Within r2SCAN with HSE06 band edges, the Li_{Mg} defect in Mg₆SnO₈ (Fm3̄m) (remark: further charges may be stable; The perfect crystal gains by a distortion that a defect or a carrier set off in another calculation, so it is probably unstable at 0 K, and these numbers are for the undistorted form) is found to have a full width at half maximum of the emission band at 300 K for electron capture at charge 0 of 0.72 eV.

The Sb_{Zr} defect in ferroelectric orthorhombic ZrO₂ was studied in r2SCAN with HSE06 band edges, where its full width at half maximum of the emission band at 300 K for hole capture at charge -1 equals 0.63 eV.

Within r2SCAN with HSE06 band edges, the Nb_{Zn} defect in ZnInGaO₄ (R3m) (remark: further charges may be stable) is found to have a full width at half maximum of the emission band at 300 K for hole capture at charge +2 of 0.66 eV.

Within r2SCAN with HSE06 band edges, the N_{Ga} defect in Ga₂₇As₂₆N (P1) (1a site at (0.26, 0.52, 0.93)) (remark: further charges may be stable) is found to have a full width at half maximum of the emission band at 300 K for electron capture at charge +1 of 0.19 eV.

The Sbᵢ defect in LaSbO₄ (P2₁/c) was studied in r2SCAN with HSE06 band edges (remark: further charges may be stable), where its full width at half maximum of the emission band at 300 K for electron capture at charge +5 equals 0.65 eV.

The Ge_{Al} defect in α-Al₂O₃ was studied in r2SCAN with HSE06 band edges, where its full width at half maximum of the emission band at 300 K for hole capture at charge -1 equals 0.83 eV.

The C_{N} defect in Ca₄MgSi₂N₆ (Fddd) (Wyckoff position 16f (0.12, 0.49, 0.12)) was studied in r2SCAN with HSE06 band edges (remark: further charges may be stable), where its full width at half maximum of the emission band at 300 K for electron capture at charge 0 equals 0.59 eV.

The Laᵢ defect in rhombohedral LaAlO₃ was studied in r2SCAN with HSE06 band edges, where its full width at half maximum of the emission band at 300 K for hole capture at charge +2 equals 0.42 eV.